First-principles data

With ωB97X-D3(BJ), we obtain for the transition state of the gas-phase protolysis Ir(cod)Cp + N2H4 → Ir(NH2NH)(cod) + CpH (singlet path; cod: 1,5-cyclooctadiene) an imaginary frequency ν‡ (absolute value) of 569 cm⁻¹ and a total Hirshfeld charge of the reactant 1 fragment of 0.08 e.
Calculations on Sn at the Σ3 (112)[1-10] symmetric tilt grain boundary in fcc Ir (one solute atom per 0.72 nm²) with r²SCAN (remark: only its sign was checked against measurements) yield a solute-induced change in the work of separation per solute atom in the Rice-Wang model, lowest-energy site on either fracture surface (negative = embrittling) of -2.37 eV and a segregation-induced change in ideal work of fracture per unit area, solute at its most stable site on either fracture surface of -0.52 J/m^2.
With HSE06, we obtain for interstitial N in bixbyite In2O3 (Ia-3) (net spin 0 μB at charge +3 and 1 μB at charge +2) (remark: such values missed their lab check) a lattice relaxation energy in charge state +3, starting from the relaxed structure of charge state +2 of 1.38 eV, a Huang–Rhys factor in charge state +3, starting from the geometry of charge state +2 of 46, a ħω_eff, charge state q = +3, along the +3/+2 configuration coordinate of 27 meV and a ħω_eff, charge state q = +2, along the +3/+2 configuration coordinate of 40 meV.
Calculations on the reaction CH3CH2OH* → CH3CHOH* + H* on Ru(0001) precovered with 0.6 cymene per nm² (1.59 nm² cell, cymene: p-cymene) with harmonic transition-state theory on rev-vdW-DF2 (remark: this method missed its lab check on clean surfaces' barriers) yield a log10 of the rate constant of the forward reaction in s⁻¹ at 200 °C of 7.0, a log10 of the rate constant of the forward reaction in s⁻¹ at 300 °C of 7.9, a log10 of the rate constant of the forward reaction in s⁻¹ at 400 °C of 8.6 and a 300 °C reverse rate constant per site at unit coverages, log10(k/s⁻¹) of 6.2.
When Co (Fm-3m) is measured, the mean surface energy is 1.95 J/m² (solid-vapour, near melting point). Calculations on the (20-21) surface of Co (P63/mmc) (unreconstructed, terrace ending in a close pair of planes, vicinal to (10-11), lowest-energy edge termination in PBEsol, whose least coordinated atom is Co with 8 neighbours) with PBEsol (remark: not checked against measurements) yield an E_surf of 2.85 J/m^2.
Calculations on polar orthorhombic (Pca21) Hf0.5Zr0.5O2 with Sr on 3.12% of the cation sites and compensating vacancies on 1.56% of the O sites ((001) film at 0% biaxial strain, one quasi-random Zr16Hf15SrO63 cell, uniform polarization reversal through the tetragonal structure) with r2SCAN+rVV10 yield a mean distance moved by the anions relative to the cations of 0.528 angstrom and an effective charge of an anion over its travel of -1.97 e.
With RPBE//rev-vdW-DF2, we obtain for an adsorbed H atom on the Si-terminated TaSi₂(101̄2) surface precovered with 7.9 N atoms/nm² (1.53 nm² cell) (remark: the same calculation in rev-vdW-DF2 missed its lab check on clean surfaces; the surface itself rearranges; the search may have missed a lower arrangement of the layer; may include a further rebuilding of the surface) a reaction energy of formation from gaseous H₂ of -1.03 eV and an adsorption energy relative to that on the clean surface (positive = destabilized) of -0.82 eV.
Calculations on an ordered monolayer of the amine C18H39N (R-NH2 → RNH2*, R = octadecyl) on bare WC(0001), ending in W (5.47 molecules per nm², 2 per cell) with optB88-vdW on rev-vdW-DF2 geometries (remark: not checked against measurements; noisy by about 0.05 eV) yield a work function of the bare surface of 5.08 eV.
Calculations on the Pd interstitial (Pdᵢ) in c-BP with HSE06 yield a shortest Pd–B separation, defect charge +1 of 1.99 angstrom and a shortest Pd–B separation, defect charge 0 of 2.05 angstrom.
Calculations on an O atom (bonded to 1 In and 2 Ga at 1.82 to 2.13 Å) in amorphous In-Ga oxide (In:Ga = 1:5) (defect-free, quenched sample 5) with HSE06 on r2SCAN geometries (remark: such values missed their lab check; a learned potential made the glass) yield a ¹⁷O quadrupole coupling C_Q (eQV_zz/h) of 6.66 MHz.
With PBEsol, we obtain for zinc blende GaN with Mg on 25% of the cation sites and Mo on 8.33% of the cation sites (stress-free, one quasi-random Ga32Mg12Mo4N48 cell) (remark: not checked against measurements) an energy relative to the wurtzite phase of -17.2 meV per formula unit.
Calculations on an F atom (in ClF2; bonded to Cl; F-Cl 1.64 Å) of reacted ClF3 (split into ClF2 (on O) and F (on Ti)) on bare TiO₂ anatase (101) surface (coverage 0.86 per nm²) with r2SCAN on r2SCAN+rVV10 geometries (remark: other products may be lower; less sure, as electrons probably drifted into a level that the hole pulls down) yield a Bader charge on core-ionised F, counting the hole's positive charge of 0.10 e and a Bader electrons gained by the adsorbate upon core-hole creation (overestimates the charge transfer) of 0.38.